Computed values

## ScAlCO (R-3m), temperature: 300
Boltzmann equation in r²SCAN results
orientationally averaged κ_lat at room temperature from r2SCAN: 17.3 W m⁻¹ K⁻¹
minimum principal component of κph(300 K) from the BTE at the r²SCAN level: 17.20 W m⁻¹ K⁻¹
lattice thermal conductivity anisotropy ratio κ_max/κ_min at room temperature (BTE, r2SCAN): 1.01
mean fractional phonon linewidth at room temperature from r²SCAN Boltzmann transport calculations: 2.2 %
coherence fraction κC/(κP + κC) at room temperature from r2SCAN BTE calculations: 2 %

## cubic IrPS (P213)
r²SCAN results
density: 9.31 g/cm^3
formation energy with respect to competing phases: 14 meV/atom
cohesion energy: 5.36 eV/atom
experiment: IrPS (pyrite type): density 9.4 g/cm³ (298 K, X-ray density)

## tetragonal Li2BeSiTe4 (I-4)
r²SCAN results
atomic volume: 27.6 Å³/atom

## orthorhombic AgAuTe (Cmcm)
r²SCAN+D4 results
density: 9.21 g/cm^3
formation energy with respect to competing phases: 52 meV/atom

## RbBr2 (I4/mmm)
r²SCAN results
ion-clamped dielectric constant: 3.79

## rhombohedral BaPtHI (R3m), element: Ba
r²SCAN results
lowest r2SCAN phonon frequency among zone-center optical and cell-doubling modes: 12 1/cm

## LiAuPo (P63/mmc)
r²SCAN+rVV10 results
total magnetic moment per atom: 0.00 μB per atom

## orthorhombic ordered BaHf0.5Ti0.5O3 (Amm2)
r²SCAN results
ΔHf: -3.53 eV/atom